Q: What does DFT (PBEsol) give for a neutral Ni vacancy in MoPtNi4 (space group F-43m) (24-atom cell)?
A: The average DOS within approximately ±0.4 eV of the Fermi level is 1.026 states/eV per atom.

Q: What does DFT (r2SCAN) give for Zn₃S₂Se (space group #157)?
A: The cell parameter a is 6.703 Å and the unit-cell parameter c is 6.354 Å.